Compound, Space group, Method, Remark, Net moment [μB/atom]
pyrite-type PtSb2, Pa-3, PBE, -, 0.00
BeHgRb₂F₆, Fm3̄m, PBE0, -, 0.00
Tl2Cd3Se4, P42/nnm, r²SCAN+rVV10, -, 0.00
MnZrSb, F4̄3m, PBE, -, 0.67
InAuCs₂Cl₆, Fm3̄m, r²SCAN+rVV10, -, 0.00
NbCo₅O₈, R3̄m, r2SCAN, -, 0.14
BiPt₂Pd₆Gd, Amm2, r2SCAN, the magnetic order is undecided, 0.70
InFe₃N, Pm3̄m, r2SCAN, -, 0.00